{"compound": "WTaCaO6", "space_group": "P4_2nm", "method": "r²SCAN+U", "averaged Ca self-IFC [N/m]": 157, "averaged Ta self-IFC [N/m]": 469, "averaged W self-IFC [N/m]": 523, "averaged O self-IFC [N/m]": 225}
{"compound": "CrMn2O4", "space_group": "C2/c", "method": "r²SCAN+U", "averaged Mn self-IFC [N/m]": 241, "averaged Cr self-IFC [N/m]": 350, "averaged O self-IFC [N/m]": 211}
{"compound": "Ni3P", "space_group": "Cmcm", "method": "r²SCAN", "averaged Ni self-IFC [N/m]": 158, "averaged P self-IFC [N/m]": 236}
{"compound": "Gd5O4(SeO3)2Br3", "space_group": "C2/m", "method": "r²SCAN", "averaged Gd self-IFC [N/m]": 200, "averaged Se self-IFC [N/m]": 514, "averaged Br self-IFC [N/m]": 49, "averaged O self-IFC [N/m]": 200}
{"compound": "alpha-quartz GeO2", "method": "r²SCAN", "averaged Ge self-IFC [N/m]": 602, "averaged O self-IFC [N/m]": 315}
{"compound": "Fe4CaO6", "space_group": "Cmcm", "method": "r²SCAN+U", "averaged Ca self-IFC [N/m]": 145, "averaged Fe self-IFC [N/m]": 191, "averaged O self-IFC [N/m]": 160}
{"compound": "La2Ni2Zn", "space_group": "Immm", "method": "r²SCAN", "averaged La self-IFC [N/m]": 65, "averaged Ni self-IFC [N/m]": 42, "averaged Zn self-IFC [N/m]": 76}
{"compound": "Bi2CaBa2", "space_group": "Cmc2_1", "method": "r²SCAN+rVV10", "averaged Ba self-IFC [N/m]": 46, "averaged Ca self-IFC [N/m]": 68, "averaged Bi self-IFC [N/m]": 61}
{"compound": "TiMg4N4", "space_group": "P-1", "method": "r²SCAN", "averaged Mg self-IFC [N/m]": 156, "averaged Ti self-IFC [N/m]": 475, "averaged N self-IFC [N/m]": 231}
{"compound": "Ni7Co", "space_group": "Fm-3m", "method": "r²SCAN", "averaged Co self-IFC [N/m]": 168, "averaged Ni self-IFC [N/m]": 167}
{"compound": "scheelite-type RbIO4", "method": "r²SCAN", "averaged Rb self-IFC [N/m]": 38, "averaged I self-IFC [N/m]": 995, "averaged O self-IFC [N/m]": 234}
{"compound": "PdAg3F6", "space_group": "P2_1/c", "method": "r²SCAN", "averaged Ag self-IFC [N/m]": 60, "averaged Pd self-IFC [N/m]": 439, "averaged F self-IFC [N/m]": 79}